Compound & System & Method & Remark & ¹⁷O NMR quadrupolar coupling parameter C_Q [MHz] & EFG tensor asymmetry \\
\hline
amorphous InGaZnO4 & O atom (bonded to 1 In, 2 Ga and 1 Zn; 2.70 Å from the defect) at an O vacancy (charge 0; the missing O was bonded to 1 In, 1 Ga and 1 Zn; nearest metals Zn at 1.6 Å, Ga at 1.9 Å, In at 1.9 Å, Ga at 2.6 Å and Ga at 3.0 Å) & DFT-r2SCAN & such values missed their lab check; a learned potential made the glass & -3.82 & 0.36 \\